DFT results

transition-state theory on r²SCAN+rVV10 with PBEsol's prefactor gives a single Sn adatom at a close-packed step on vicinal Rh(100) (remark: this method missed its lab check on barriers; the program warned about an electronic state; the slab's magnetism may be an artefact) a Γ_hop per path for step descent at 25 °C of 2.2e-07 s⁻¹, a Γ_hop per path for step descent at 100 °C of 0.0015 s⁻¹, a Γ_hop per path for step descent at 250 °C of 35 s⁻¹ and a Γ_hop per path for step descent at 400 °C of 9400 s⁻¹.
transition-state theory on r²SCAN+rVV10 predicts that a single Al adatom at a B-type step on Al(111) with Ag in every other edge site (remark: this method missed its lab check on barriers; the adatom is metastable, as it's lower once it enters or rearranges the surface; the added element's arrangement is assumed) has a Γ_hop per path for step descent at 25 °C of 1.3e+07 s⁻¹, a Γ_hop per path for step descent at 100 °C of 1.5e+08 s⁻¹, a Γ_hop per path for step descent at 250 °C of 2.4e+09 s⁻¹ and a Γ_hop per path for step descent at 400 °C of 1.1e+10 s⁻¹.
transition-state theory on PBEsol with r²SCAN+rVV10's prefactor gives an isolated Rh adatom at the B-type step (triangular microfacet) on Ag(111) (remark: the same calculation in r2SCAN+rVV10 missed its lab check on barriers; the adatom is metastable, as it's lower once it enters or rearranges the surface) a Γ_hop per path for step descent at 25 °C of 0.0016 s⁻¹, a Γ_hop per path for step descent at 100 °C of 1.8 s⁻¹, a Γ_hop per path for step descent at 250 °C of 5100 s⁻¹ and a Γ_hop per path for step descent at 400 °C of 420000 s⁻¹.
transition-state theory on RPBE with PBEsol's prefactor gives a single Fe adatom at an A step (with a square microfacet) of Ru(0001) (remark: the same calculation in r2SCAN+rVV10 missed its lab check on barriers) a Γ_hop per path for step descent at 25 °C of 3200 s⁻¹, a Γ_hop per path for step descent at 100 °C of 200000 s⁻¹, a Γ_hop per path for step descent at 250 °C of 2.3e+07 s⁻¹ and a Γ_hop per path for step descent at 400 °C of 3.2e+08 s⁻¹.